1. BiCr2O8Sb (space group #65): r²SCAN+U and HSE06 band center of the strongest IR absorption 472 cm-1, intensity of the strongest infrared line 3515 km/mol, IR intensity summed over all modes 9435 km/mol, highest polar LO phonon frequency 731 cm-1
2. BaGe3O10Sc2 (space group #11): r2SCAN band center of the strongest IR absorption 690 cm-1, intensity of the strongest infrared line 1500 km/mol, IR intensity summed over all modes 12178 km/mol, highest polar LO phonon frequency 892 cm-1
3. BiLaO2S (space group #156): r2SCAN band center of the strongest IR absorption 165 cm-1, intensity of the strongest infrared line 1542 km/mol, IR intensity summed over all modes 5251 km/mol, highest polar LO phonon frequency 506 cm-1
4. Zn5SeS4 (space group P3m1): r2SCAN band center of the strongest IR absorption 267 cm-1, intensity of the strongest infrared line 1026 km/mol, IR intensity summed over all modes 2495 km/mol, highest polar LO phonon frequency 340 cm-1
5. lanthanum gadolinium oxide (LaGdO3) (space group #62): r²SCAN and HSE06 band center of the strongest IR absorption 291 cm-1, intensity of the strongest infrared line 882 km/mol, IR intensity summed over all modes 4825 km/mol, highest polar LO phonon frequency 607 cm-1
6. silicon monoselenide (SiSe) (space group #36): r²SCAN+rVV10 and r²SCAN band center of the strongest IR absorption 363 cm-1, intensity of the strongest infrared line 252 km/mol, IR intensity summed over all modes 303 km/mol, highest polar LO phonon frequency 528 cm-1
7. CrP2O7 (space group P21): r²SCAN+U and HSE06 band center of the strongest IR absorption 980 cm-1, intensity of the strongest infrared line 3272 km/mol, IR intensity summed over all modes 15135 km/mol, highest polar LO phonon frequency 1267 cm-1
8. Fe3H6O14S2Tl (space group #166): r²SCAN+U and HSE06 band center of the strongest IR absorption 988 cm-1, intensity of the strongest infrared line 3890 km/mol, IR intensity summed over all modes 21479 km/mol, highest polar LO phonon frequency 3635 cm-1
9. GeInO6Sb (space group #102): r2SCAN band center of the strongest IR absorption 454 cm-1, intensity of the strongest infrared line 2335 km/mol, IR intensity summed over all modes 7084 km/mol, highest polar LO phonon frequency 791 cm-1
10. Gd4Ga2O9 (space group P21/c): r²SCAN and HSE06 band center of the strongest IR absorption 298 cm-1, intensity of the strongest infrared line 1026 km/mol, IR intensity summed over all modes 10947 km/mol, highest polar LO phonon frequency 794 cm-1
11. FO3SeTm (space group #14): r2SCAN band center of the strongest IR absorption 749 cm-1, intensity of the strongest infrared line 589 km/mol, IR intensity summed over all modes 3256 km/mol, highest polar LO phonon frequency 876 cm-1
12. CuInCr4S8 (space group F-43m): r²SCAN and PBEsol+U band center of the strongest IR absorption 326 cm-1, intensity of the strongest infrared line 2223 km/mol, IR intensity summed over all modes 3328 km/mol, highest polar LO phonon frequency 391 cm-1